Computed values

formula	symmetry	case	functional	remark	result
Hg2CdSeS2	Cmc21	-	r²SCAN+rVV10	-	ΔHf -0.38 eV atom⁻¹
Mo2Fe3Si	P63/mmc	-	DFT (r2SCAN)	-	bulk modulus 219 GPa
Hf2Ta4VW6	Cm	-	DFT (r2SCAN)	the magnetic order is undecided	highest magnetic moment on any atom 0.12 Bohr magnetons; magnetisation μ0M 0.02 T; absolute spin polarisation at the Fermi level 2 %; energy advantage of parallel spin alignment over the best alternative arrangement 0.0 meV per magnetic atom
D022 MoNi3	-	-	DFT (r2SCAN)	-	density 9.77 g/cm^3; cohesive energy of the solid 4.92 eV atom⁻¹; DOS(EF) 0.754 per eV per atom
V2MoSe6	P-31m	-	r²SCAN+rVV10	-	ΔHf -0.72 eV atom⁻¹
MgAl2GeO6	P21/c	-	DFT (r2SCAN)	-	density 4.08 g/cm^3; E_hull (compound itself excluded from the hull) 20 meV atom⁻¹; cohesive energy of the solid 5.79 eV atom⁻¹
CsRbAg2(NO3)2F2	P-6m2	-	DFT (r2SCAN)	-	E_hull (compound itself excluded from the hull) 36 meV atom⁻¹
Li3Fe2IrAs3	Pmmn	-	DFT (r2SCAN)	-	magnetic moment per atom 0.00 μB/atom
Fe21Ti9O40	P1	element: Fe	PBEsol+U+V	-	mean Hubbard parameter U from linear-response calculations 7.04 eV; metal–ligand Hubbard ⟨V⟩ (LR) 0.84 eV; PBEsol+U+V d-orbital weight at the VBM 20 %
Fe6NiRh4Ga	Pmmm	-	DFT (r2SCAN)	-	cell volume per atom 12.8 A^3/atom
LaCBr	C2/m	-	r²SCAN+rVV10	-	ΔHf -1.32 eV atom⁻¹
Re2Ru3Os2Ir5	Amm2	-	derived from the RPA on the volume (on r²SCAN's orbitals)	-	RPA mass density 19.85 g/cm^3